Computed values

Formula, Space group, Case, Method, Result
ordered AlSe0.75S0.25, "P3m1, #156", "+3% biaxial strain in the (0001) plane, other dimensions held", r²SCAN, computed minimum direct band gap 2.204 eV
Mg2CdZnS4, "C2/m, #12", -, GGA-PBEsol, minimum optical phonon frequency ω_min at the Γ point (imaginary modes negative) 75.82 cm-1
Nb2Se5, "I4/mmm, #139", at 1 GPa, SevenNet-0 (machine-learned potential), volume per atom 40.0 Å3/atom
ordered Mg0.75Cd0.25S, "P-43m, #215", -, GGA-PBE, volume per atom 23.8 Å3/atom
CdZn3S3Se, "Cm, #8", -, r²SCAN, ε(0) 8.9
PbVNAs, "P3m1, #156", -, PET-OMat-S (machine-learned potential), GH 9.54 GPa; polycrystalline Young's modulus (Hill) 27.50 GPa; single-crystal elastic constant C11 150.2 GPa; single-crystal elastic constant C12 108.6 GPa; single-crystal elastic constant C13 39.16 GPa; single-crystal elastic constant C33 91.53 GPa
orthorhombic MgSiN2, Pna21, -, GGA-PBEsol, volume per atom 10.7 Å3/atom
Pb2FeO3, "Immm, #71", -, GGA-PBEsol, volume per atom 15.1 Å3/atom